Computed values

Task: estimate the r²SCAN+SOC result for YNi₂B₂ [Fddd] (ε = +2% along [001], all other strain components zero).
Answer: density of states within about 0.2 eV of the Fermi level 0.551 states/eV per atom

Task: estimate the vdW-DF-cx result for BaLaPd₂P₂ [P3̄m1] (-3.6% biaxial strain parallel to (0001), zero out-of-plane strain).
Answer: density of states within about 0.2 eV of the Fermi level 0.271 states/eV per atom

Q: What does HSE12 give for WRu₂Ni [P4/mmm]?
A: The density of states within about 0.2 eV of the Fermi level is 0.276 states/eV per atom and the mean Fermi velocity is 8.545 10⁵ m/s.

Task: estimate the r2SCAN result for WNb₂MoAs₄ [Pmm2].
Answer: density of states within about 0.2 eV of the Fermi level 0.454 states/eV per atom